{"formula": "Au2Ni3B2", "sg": "C2/m", "xc": "PET-OMat-S (machine-learned potential)", "bulk elastic modulus [GPa]": 182}
{"formula": "Fe6CoPt2Ni", "sg": "P4mm", "xc": "r2SCAN meta-GGA", "calculated E_gap [eV]": 0.00}
{"formula": "InGa6N4Sb3", "sg": "Cm", "xc": "r2SCAN meta-GGA", "E_form [eV/atom]": -0.05}
{"formula": "Rb2SI4", "sg": "I4/mmm", "case": "fixed Rb2SBr4 cell", "xc": "TASK", "conduction-band effective mass [mₑ]": 0.44}